Computed values

Task: estimate the r2SCAN+SOC result for Pd2Se3 (space group No. 60).
Answer: density of states within about 0.4 eV of the Fermi energy 0.507 states/eV per atom

Q: What does DFT (r2SCAN) give for In2NiRh4Mg (space group No. 123)?
A: The density of states within about 0.4 eV of the Fermi energy is 0.486 states/eV per atom, the spin polarization near the Fermi level is -47.45 % and the largest on-site spin moment is 1.158 μB.